With HISS + transition-state theory with r²SCAN prefactors, we obtain for low-density amorphous InGaZnO4 (mass density 4.75 g/cm³) containing an H_i defect (168-atom sample no. 7) (remark: a learned potential made the glass; the activation energy is too high, to judge by measurements) a log10 of the effective defect diffusivity in cm²/s at 100 °C, Fermi level at the conduction band minimum, including trapping at charge -1 of -29.3, a log10 of the effective defect diffusivity in cm²/s at 200 °C, Fermi level at the conduction band minimum, including trapping at charge -1 of -23.4, a log10 of the effective defect diffusivity in cm²/s at 300 °C, Fermi level at the conduction band minimum, including trapping at charge -1 of -19.5 and a log10 of the effective defect diffusivity in cm²/s at 400 °C, Fermi level at the conduction band minimum, including trapping at charge -1 of -16.8.

With r²SCAN+rVV10, we obtain for the reaction O-Hf(NEtMe)3* + H2O → O-Hf(NEtMe)2(OH)* + HNEtMe (co-reactant's ligand exchange; following O-H* + Hf(NEtMe)4 → O-Hf(NEtMe)3* + HNEtMe; the grafted Hf is bonded to two O and one OH of the surface) on monoclinic HfO2(001) with a bridging hydroxyl coverage of 7.6 OH/nm² (1.06 nm² cell) (remark: not checked against measurements) a ΔE_ads before reaction (negative if bound) of -1.00 eV, an energy of reaction between isolated reactants and isolated products of -0.46 eV, an energy of the separated products relative to the separated reactants, at the best site found of -1.21 eV, a reaction energy from separated reactants to adsorbed products, before desorption of -1.16 eV and an E_des (product) of 0.70 eV.

With transition-state theory on ωB97M-V//r²SCAN+rVV10 with a CCSD(T) cluster correction, we obtain for the reaction Ge2H6(g) + H* → GeH3* + GeH4(g) (exchange with a surface group; the molecule's Ge atom gives one of its own H atoms to the leaving group, and takes the surface's) at a surface Si atom at a step's edge on hydrogen-passivated silicon (001) 2×1 surface having SB steps without rebonded edge atoms (4.73 nm² cell) (remark: not checked against measurements) a common logarithm of the barrier-crossing frequency per free site, in s⁻¹, from the gas at 1 Torr and 400 °C of -6.9, a common logarithm of the barrier-crossing frequency per free site, in s⁻¹, from the gas at 1 Torr and 600 °C of -4.5, a common logarithm of the barrier-crossing frequency per free site, in s⁻¹, from the gas at 1 Torr and 800 °C of -3.0, a common logarithm of the barrier-crossing frequency per free site, in s⁻¹, from the gas at 1 Torr and 1000 °C of -2.0, a lg(k/s⁻¹), adsorbed state → TS, at 400 °C of 0.8 and a lg(k/s⁻¹), adsorbed state → TS, at 600 °C of 3.7.

Calculations on the etch step (*CH2)2(*O)SiF + HF(g) + HF(g) → (*CH2)(*O)SiF2 + *CH3 + HF(g) (HF breaking the Si-C back bond, with a second HF as the proton's relay; CH2 in place of two of the site's O neighbours) on α-cristobalite SiO2(101) with 4.9 single Si-OH groups per nm² (1.63 nm² cell) with transition-state theory on RPBE//r²SCAN+rVV10 (remark: r2SCAN+rVV10 missed its lab check on barriers) yield a log10 of the rate coefficient in s⁻¹ for crossing the activation barrier from the adsorbed state, 25 °C of -30.2, a log10 of the rate coefficient in s⁻¹ for crossing the activation barrier from the adsorbed state, 250 °C of -12.0 and a log10 of the rate coefficient in s⁻¹ for crossing the activation barrier from the adsorbed state, 600 °C of -2.3.

Calculations on MoOCl4* → MoOCl3* + Cl* on Mo(321) with harmonic transition-state theory on rev-vdW-DF2 (remark: this method missed its lab check on barriers; it probably has a faster way to split; further bonds break past the saddle) yield a log10 of the forward rate constant in s⁻¹ at 200 °C of 12.0, a log10 of the forward rate constant in s⁻¹ at 300 °C of 12.1, a log10 of the forward rate constant in s⁻¹ at 400 °C of 12.2, a log10 k_b (s⁻¹ per site, unit coverages) at 300 °C of -2.4 and a log10 of the reaction probability per incident gas molecule at 300 °C of 0.0.

Calculations on the etch step *Ru + *OH + HBr(g) → *Ru-Br + H2O(g) (HBr turning OH into H2O; once the site has reacted with 1 HBr) on Ru(0001), with a quarter layer of O in hcp hollows (2×2) (1.01 nm² cell) with r²SCAN+rVV10 (remark: not checked against measurements; a barrierless path may exist; a higher saddle may lie on the way; a lower path may exist; the reference surface relaxed to a lower form; the saddle covers only a later part of the step; the saddle may be that of another motion) yield a forward activation energy, relative to the initial state (IS) of 0.01 eV and an energy of the transition state relative to the isolated reactants of -1.51 eV.